Simulation summary

| Crystal | Symmetry | Functional | Result |
|---|---|---|---|
| orthorhombic MnP | Pnma | DFT (r2SCAN) | stiffness matrix element C11 286 GPa; stiffness matrix element C12 41.2 GPa; stiffness matrix element C13 41.7 GPa; stiffness matrix element C22 185 GPa; stiffness matrix element C23 39.8 GPa; stiffness matrix element C33 252 GPa |
| CaCr3(P2O7)2 | P2_1/c | hybrid DFT (HSE06) | theoretical direct band gap 3.63 eV |